First-principles data

| compound | space group | system | functional | remark | result |
|---|---|---|---|---|---|
| adsorbed SiN(CH3)2 on Mo(110) | - | - | r2SCAN+rVV10//rev-vdW-DF2 | the same calculation in rev-vdW-DF2 missed its lab check | ΔEf [CH4(g)/NH3(g)/SiH4(g)/H2(g) reference] -0.18 eV |
| clean Si(001)-2×1 | - | band of the rock of SiH3 bonded to C (the higher in wavenumber of 2 such; 2 modes per cell) at the reacting site after the step SiH4(g) → SiH3* + H* (at the two atoms of one dimer (bare Si and bare C)), 2.4 nm² cell | GGA-PBEsol | the product may have lower forms | ω_harm (intensity-weighted mean) 683 1/cm |
| monoclinic HfO2 | P2_1/c, no. 14 | Mn_{Hf}, charge +2, spin 5/2, about C1 symmetry, nucleus: O with 1 Mn at 2.05 Å and 2 Hf at 2.29 to 2.39 Å, 2.05 Å from the atom with the most spin | DD-PBE0 on HSE06 geometries | - | Fermi contact hyperfine coupling a_iso of ¹⁷O -10.9 MHz; ¹⁷O anisotropic HFCC A_aniso (A∥ = A_iso + 2A_aniso) -24.6 MHz; ¹⁷O CQ -12.6 MHz; integrated spin magnetization in the atom's Voronoi volume 0.862 electrons |
| gaseous Ga(dmamp) | - | dmamp: 1-dimethylamino-2-methyl-2-propoxo | PBE0-D3(BJ) | - | d_Ga-O (central atom-ligand bond) 1.853 Å; d_Ga-N (central atom-ligand bond) 2.421 Å; IAO atomic charge at the Ga center 0.31 e; atoms-in-molecules (AIM) charge of the central Ga atom 0.65 e |
| bond scission in Si3H8* giving SiH3SiH2SiH2* + H* on Si-terminated tetragonal MoSi2(112) after adsorption of an additional 16.9 Si atoms nm⁻² | - | surface cell area 1.24 nm² | RPBE//rev-vdW-DF2 | the surface itself rearranges; the layer rearranges into a lower form than its reference; the layer has a lower arrangement that the search missed; counts from the reactant's rearranged layer; the reactant is unbound in this method, so this means little | intrinsic activation energy of the surface step, from the adsorbed reactant 0.65 eV |
| bare a-InGaZnO4 surface | - | surface O atom (bonded to Ga, and to C of the adsorbate; 0.4 Å above the adsorbate-free surface's top heavy atom) beside intact adsorbed CoCp(CO)2, adsorbate coverage of 0.86 per nm² | r2SCAN+rVV10 | one small patch, and a learned potential made the glass; a bond of the surface opens | bond distance R(O–Ga) 1.86 Å; O–C(ads) bond length 1.32 Å |
| Nb2B3 | Cmcm | r2SCAN structure, axes c < a < b | GGA-PBEsol | - | average carrier speed at the Fermi level 6.74 ×10⁵ m/s |
| formation of Al(N(CH3)2)2* and Br* from Al(N(CH3)2)2Br* on the Al3Ta(110) slab terminated by Al atoms | - | - | harmonic transition-state theory on rev-vdW-DF2 | this method missed its lab check on barriers | decadic logarithm of the forward rate coefficient in s⁻¹ at 200 °C 7.7; decadic logarithm of the forward rate coefficient in s⁻¹ at 300 °C 8.6; decadic logarithm of the forward rate coefficient in s⁻¹ at 400 °C 9.3; 300 °C reverse rate constant per site at unit coverages, log10(k/s⁻¹) 12.1; log10 of the reaction probability per incident gas molecule at 300 °C 0.0 |